First-principles data

Within transition-state theory on r2SCAN+rVV10 with PBEsol's prefactor, a single Ni adatom on a pseudomorphic Ni monolayer on Ru(0001) (remark: not checked against measurements; it's partly embedded in the top layer; the added element's arrangement is assumed) is found to have a surface-diffusion hop rate per path, lowest-barrier direction, 25 °C of 3.4e+07 s⁻¹, a surface-diffusion hop rate per path, lowest-barrier direction, 100 °C of 3.8e+08 s⁻¹, a surface-diffusion hop rate per path, lowest-barrier direction, 250 °C of 6.1e+09 s⁻¹ and a surface-diffusion hop rate per path, lowest-barrier direction, 400 °C of 2.8e+10 s⁻¹.
Ir(CH2CHCH2)3/IrAl(110) with mixed Al/Ir termination was studied in RPBE//rev-vdW-DF2 (remark: the same calculation in rev-vdW-DF2 missed its lab check), where its adsorption energy, with more negative values meaning stronger binding equals 0.46 eV and its formation energy relative to Ir(s), CH4(g) and H2(g) equals 12.22 eV.